Simulation summary

NiPtF6 (space group R-3)
functional: DFT (PBEsol)
a: 4.917 angstrom
length of lattice vector c: 13.58 angstrom
expt.: a = 4.94, c = 13.69 Å (LiSbF6 type, powder)